formula, symmetry, system, functional, remark, result
(001) Au2 Bi1 In1 Sn1 surface, C2/m, film thickness 8.1 Å, LDA (VWN), doubtful: it includes the strain energy of another functional's geometry, E_surf 0.5 J/m^2
4H(a)-TaSe₂, -, "sheet, 2 monolayers", rev-vdW-DF2, -, density of states within about 0.2 eV of the Fermi energy 0.814 states/eV per atom
Ca1 Ni1 Si3, I4mm, "neutral antisite Ni on the Ca sublattice (Ni_Ca), 25-site supercell", DFT-r2SCAN, -, density of states within about 0.4 eV of the Fermi energy 0.320 states/eV per atom
CaFePN, P4/nmm, -, PET-OMat-S (machine-learned potential), -, volume per atom 14 Å^3/atom
Ga4 Ir1 Ni3 Y2, P4̄m2, -, MVS, -, density of states within about 0.4 eV of the Fermi energy 0.575 states/eV per atom
(112̄0) Au1 Cu5 Sn6 surface, P3̄1m, film thickness 7.2 Å, HISS, -, computed band-gap energy 0.0 eV
(001) Bi1 O4 Ru1 surface, P2₁/c, film thickness 7.3 Å, DFT (LDA), doubtful: it includes the strain energy of another functional's geometry, E_surf 1.0 J/m^2
(101̄0) Mo2 Nb4 W3 surface, P3̄m1, film thickness 3.9 Å, DFT-HSE06, doubtful: it includes the strain energy of another functional's geometry, E_surf 3.2 J/m^2
Hf6O, R-3, "neutral H interstitial, 28-atom cell, O-rich", DFT-HSE06, doubtful: it includes the strain energy of another functional's geometry, energy of formation -0.2 eV
Cu5 Ge1, R32, "neutral N in an interstitial position (Nᵢ), supercell size: 24 atoms, chemical potential limit: Cu-rich", DFT (LDA), doubtful: it includes the strain energy of another functional's geometry, energy of formation 1.2 eV
(100) Co1 P2 U1 surface, P4/nmm, film thickness 7.3 Å, SCAN+rVV10, doubtful, work function φ 4.1 eV
(100) Co3 Mo1 Ni4 surface, I4/mmm, film thickness 3.5 Å, DFT-PBEsol, doubtful, work function φ 4.9 eV
(101) Cs2 I4 Te1 surface, I4/mmm, film thickness 12.9 Å, WC, doubtful: it includes the strain energy of another functional's geometry, E_surf 0.1 J/m^2
Ruddlesden–Popper Sr₃Ti₂O₇, I4/mmm, "Mo-for-Sr substitution (Mo_Sr) (12-fold site), on 1 of 12 sublattice sites", DFT-r2SCAN, -, substitutional energy 7.3 eV
(100) Ga1 La4 Sb1 surface, C2/c, film thickness 8.2 Å, DFT-PBEsol, -, density of states within about 0.2 eV of the Fermi energy 1.335 states/eV per atom
HfAuAl, P-6m2, "neutral Au vacancy, 36-atom cell, from the pure elements", MACE-MPA-0 (machine-learned potential), -, energy of formation 2.3 eV